According to SOGGA11-X, HgBe7S6Se2 (P3m1) has a calculated minimum direct band gap of 3.938 eV and a median of the optical transition energies of 9.942 eV.
According to PBEsol+DMFT, Au3NbS3Se (#160) has a calculated VBM–CBM gap of 0.77 eV.
According to MS1, Co3Si (#221) (no spin) has an atomic volume of 10.1 Å^3/atom.
At the PBEsol+DMFT level, TiMnIrRu (#129) shows a maximum PM-phase persistent d-shell moment of 3.768 μB and a maximum short-time (τ = 0) d-shell moment of 3.903 μB.